[r2SCAN+rVV10] C10H8Cl2N2S2Sn (space group C2/c): N 2p orbital occupancy per atom = 3.6, occupied N 2p band center relative to the valence band maximum = -5.22 eV, H 1s orbital occupancy per atom = 0.7, occupied H 1s band center relative to the valence band maximum = -6.21 eV, Sn 5s orbital occupancy per atom = 1.1, occupied Sn 5s band center relative to the valence band maximum = -7.90 eV